DFT results

crystal	space group	experiment	functional	bulk modulus [GPa]
MgHgZnTe₃	Cm, no. 8	-	SevenNet-0 (machine-learned potential)	37
Ga₄C	R3̄m, no. 166	-	MACE-MPA-0 (machine-learned potential)	40
Al₂PAs	P3m1, no. 156	-	GFN1-xTB (tight binding)	69
Ga₅PAs₄	Cm, no. 8	-	MACE-MPA-0 (machine-learned potential)	69
ScNbN₂Cl₂	P6̄m2, no. 187	-	MACE-MPA-0 (machine-learned potential)	45
NaLiNbO₂	P3m1, no. 156	-	MACE-MPA-0 (machine-learned potential)	79
lonsdaleite Ge	-	Ge (Fd-3m): bulk modulus = 77.2 GPa	r2SCAN	71
GaAlSe3	C2/m	-	PET-MAD-S 1.6 (machine-learned potential)	64
CsCl-type TiAu	-	-	r2SCAN	147
Ta₅WC₂N₄	Cm, no. 8	-	PET-OMat-S (machine-learned potential)	302
Zr₂CN	P4/mmm, no. 123	-	LDA	266
CrMn₂AlN	P4/mmm, no. 123	-	PET-OMat-S (machine-learned potential)	172